Within r²SCAN, an O atom (bonded to 3 Ga; 2.81 Å from the defect) at an O vacancy holding two H (charge +2; as one H on metal and a hydroxyl; the missing O was bonded to 3 Ga; nearest metals Ga at 1.9 Å, Ga at 2.3 Å, Ga at 2.5 Å, Ga at 2.7 Å and Ga at 2.9 Å) in amorphous Ga$_{2}$O$_{3}$ (a-Ga$_{2}$O$_{3}$) (remark: not checked against measurements; a learned potential made the glass; without the cell's charged background, about 0.2 eV higher per unit of positive charge; with the core hole its sign may differ) is found to have an initial-state chemical shift of the O 1s binding energy from its mean in the defect-free film of 0.32 eV and an initial-state chemical shift of the O 1s XPS binding energy from the same atom's defect-free value of 0.02 eV.

Within r2SCAN on r2SCAN+rVV10 geometries, a surface S atom (bonded to H, and to 2 O of the adsorbate; 0.9 Å above the adsorbate-free surface's top heavy atom) beside reacted O3 (split into HO2 (with H from the slab, on S) and HOS (with SH from the slab, on Zn)) on zinc-blende ZnS(110) with one H$_{2}$S per top-layer Zn, one third dissociated to SH + H (coverage 0.82 × 10¹⁴ cm⁻²) (remark: the surface is metastable, as it has a lower form; other products may be lower; less sure, as electrons probably drifted into a level that the hole pulls down) is found to have a Bader charge of S with the core hole (hole charge included) of 1.28 e.

the gas-phase protolysis Mo(CH3O)2F4 + CH3OH → Mo(CH3O)3F3 + HF was studied in r2SCAN-D4//ωB97X-D3(BJ) (remark: the same calculation in ωB97M-V missed its lab check on activation energies), where its singlet TS enthalpy relative to isolated reactants (T = 298 K) equals 28.9 kJ mol⁻¹.

Within HSE06 on r2SCAN geometries, an O atom (bonded to 1 In, 1 Ga and 1 Zn; 3.75 Å from the defect) at interstitial H (charge +1; as a hydroxyl; nearest metals Zn at 2.3 Å, Zn at 2.4 Å, Zn at 2.5 Å, Ga at 2.6 Å and In at 2.9 Å) in a-InGaZnO$_{4}$ obtained at a quenching rate of 3 K ps⁻¹ (remark: such values missed their lab check; a learned potential made the glass; includes a lasting rearrangement of the glass) is found to have a ¹⁷O quadrupolar coupling constant C_Q of 5.53 MHz.

A defect pair of a germanium atom occupying a zirconium lattice site and a hafnium atom occupying a zirconium lattice site in monoclinic ZrO$_{2}$ [P2$_{1}$/c, no. 14] (charge -1, spin 1/2, about C1 symmetry, nucleus: O with 1 Ge at 1.84 Å and 2 Zr at 2.10 to 2.18 Å, 1.84 Å from the atom with the most spin) was studied in HSE (remark: this charge is never the stable one), where its smallest-magnitude principal value of the ¹⁷O hyperfine tensor equals -50.4 MHz, its oxygen-17 hyperfine interaction tensor eigenvalue with the middle absolute value equals -51.0 MHz, its oxygen-17 hyperfine interaction tensor eigenvalue farthest from zero equals -89.9 MHz and its core correction A$_{1c}$ to the ¹⁷O Fermi-contact hyperfine coupling equals 9.78 MHz.

Within HSE, CH-for-Se substitution in a free-standing octahedral (1T) SnSe$_{2}$ monolayer (remark: such sites, shapes and spins missed their lab check) is found to have a net spin polarization N_↑ − N_↓ in the +2 charge state of 1 μB, a net spin polarization N_↑ − N_↓ in the +1 charge state of 0.0 μB, a net spin polarization N_↑ − N_↓ in the 0 charge state of 1 μB and a net spin polarization N_↑ − N_↓ in the -1 charge state of 0.0 μB.

A neutral As atom on Si's site in H-covered 4H-SiC(11-20) (1.07 nm² cell) was studied in HSE06-D3(BJ)//r2SCAN+rVV10 (remark: its electronic state is in doubt; its k-points omit Γ, so the gap may be too wide), where its calculated HOMO–LUMO gap of the slab, surface states included, As in the second layer equals 0.22 eV, its HOMO energy of the slab with As in the second atomic layer vs. vacuum equals -1.88 eV, its E$_{LUMO}$ of the slab with As in the second atomic layer, referenced to the vacuum level equals -1.66 eV, its calculated gap of the thin slab with its surface states (with As in the third atomic layer) equals 0.24 eV, its highest occupied level of the slab (with As in the third atomic layer, relative to vacuum) equals -2.08 eV and its lowest unoccupied level of the slab (with As in the third atomic layer, relative to vacuum) equals -1.84 eV.

a single interstitial Sb atom in a-SiBCN:H with 8% H (0 charge state, average over supercells) was studied in r2SCAN+rVV10 on r2SCAN geometries (remark: not checked against measurements; the glass is a bond-switching model; charge or spin leaves the guest in some cells; the guest binds to a flaw of the glass in some cells; may be too low, as a lower state was found), where its ΔE‡ for 10 Å migration from the lowest-energy site equals 2.56 eV.

Within r2SCAN+rVV10, reconstructed NH$_{2}$-bearing α-cristobalite SiO$_{2}$(101) with F in place of 3.7 NH$_{2}$ per nm² (1.63 nm² surface cell) (remark: from a provisional projection; the surface is metastable, as it has a lower form) is found to have an initial-state average ICOHP of the back bonds to O left unbroken, for surface Si that gains 1 added F neighbours of -8.88 eV and a ⟨ICOHP⟩ of intact Si–O backbonds, after modification, surface Si with 1 added F of -9.13 eV.

amorphous indium gallium tin oxide (In:Ga:Sn = 1:1:1 in atomic ratio) with interstitial hydrogen (total charge -1, r(Sn–H) = 1.81 Å, r(H···O) = 2.54 Å to the nearest O) was studied in r²SCAN (remark: a learned potential made the glass; this method's wavenumbers just missed their lab check), where its highest harmonic vibrational frequency of H equals 1507 cm^-1 and its Q$_{B}$(H) equals -0.45 e.

A surface Ga atom (bonded to 3 N, and to Mo of the adsorbate; level with the adsorbate-free surface's top heavy atom) beside intact adsorbed Mo(CO)6 on clean GaN(10$\bar{1}$0) slab (coverage 1.01 × 10¹⁴ cm⁻²) was studied in r2SCAN ΔSCF on r2SCAN+rVV10 geometries (remark: its lab check passed, but had no case like this), where its XPS chemical shift of Ga 2p3/2 from the substrate component equals 0.97 eV, its Ga 2p3/2 CLS in the initial-state approximation, relative to the substrate peak equals 1.18 eV and its final-state relaxation term in BE(Ga 2p3/2) − BE(substrate Ga 2p3/2) equals -0.21 eV.

Within RPBE, a single V adatom on Ta(110) (remark: the same calculation in r2SCAN+rVV10 missed its lab check on barriers) is found to have a hopping barrier along the easiest diffusion direction of 0.328 eV.